Simulation summary

crystal & space group & method & result \\
\hline
triclinic Tl2CdZnBr6 & P1 & r²SCAN+rVV10 & energy above hull 58 meV/atom; cohesive energy 2.62 eV/atom; density 5.58 g/cm³; formation energy with spin-orbit coupling -0.922 eV/atom \\
La4Ag2InAl & R-3m & r²SCAN & elastic constant (C11) 76.8 GPa; elastic constant (C12) 40.8 GPa; elastic constant (C13) 33.1 GPa; elastic constant (C33) 84.0 GPa; elastic constant (C44) 14.0 GPa; elastic constant (C14) -5.8 GPa \\
monoclinic N2S3O5 & P21/c & r²SCAN+rVV10 & nearest neighbours (S–O) 1.41 Å; nearest neighbours (N–S) 1.54 Å \\
orthorhombic BaIn4Ga & Cmcm & r²SCAN & unscreened plasma energy of free electrons 4.60 eV; least unscreened plasma energy over polarisations 4.14 eV; lowest plasmon 10.71 eV; plasmonic quality −ε1/ε2 at 633 nm 0.75; sunlight absorbed by an opaque piece 26 %; daylight through a 10 nm film 20 % \\
trigonal CsHgRhF6 & P312 & r²SCAN & computed least direct gap with spin-orbit coupling 1.99 eV \\
Pd8Zn2Bi & C2/m & r²SCAN & interband ε2 (3 eV) 11; interband ε2 (5 eV) 6.0 \\
Gd(C2O4)Cl·3H2O & P21/c & r²SCAN+rVV10 & elastic constant (C46) 2.3 GPa \\
Li2WSi2O7 & P-1 & r²SCAN+U & electron density of states mass 17 m_e; effective density of conduction states at 300 K 1.8e+21 per cm³; distance to the next conduction band of its spin 0.96 eV; hole mass 4.5 m_e; hole density of states mass 7.8 m_e; effective density of valence states at 300 K 5.5e+20 per cm³ \\